Calculated properties

compound & symmetry & system & method & remark & result & experiment \\
\hline
Ti4GaSnN2 & P-6m2 & - & r²SCAN & - & formation energy -1.2 eV/atom & - \\
Rh2O3(II)-type gallia & - & - & GW (G0W0@r2SCAN) & - & calculated band gap 4.7 eV & Ga2O3 (β, monoclinic): band gap 4.6 eV (direct, approximate) \\
InScSeTe2 & R-3m & - & r2SCAN+rVV10 & without LO-TO splitting & highest zone-center phonon frequency 255 cm-1 & - \\
Sc2MnCo2Sn & P-3m1 & - & r2SCAN+rVV10 & - & density of states within about 0.2 eV of the Fermi level 0.292 states/eV per atom; spin polarisation near the Fermi level 44.77 %; largest spin moment on one atom 3.681 μB & - \\
Ruddlesden-Popper Sr2TiO4 & I4/mmm & - & LAK & - & calculated smallest direct gap 2.798 eV & - \\
Pb3Zn2HgTe6 & C2/m & using the Pb3Sn2HgTe6 cell parameters & HSEsol & - & density of states within about 0.4 eV of the Fermi level 0.141 states/eV per atom & - \\
CsCuS & Cmcm & -1.2% uniaxial strain along [010] & HSE06 & - & calculated smallest direct gap 2.702 eV & - \\
platinum monosilicide & P4/nmm & - & LDA & - & density of states within about 0.2 eV of the Fermi level 0.129 states/eV per atom & - \\